Computed values

At the rev-vdW-DF2 level, the reaction [CH3][N]1[SiH]2[N]([CH3])[C]12[CH3]* → cyclo[C(CH3)N(CH3)SiHN(CH3)]* on Ni(111) (remark: it probably has a faster way to split; further bonds break past the saddle) shows a Si-C distance in the transition state (breaking bond) of 2.58 Å, a magnitude of the transition state's imaginary frequency (rigid slab) of 126 cm-1, a net Bader charge on the adsorbate in the transition state of 0.38 e and a zero-point correction to the forward barrier of 0.00 eV.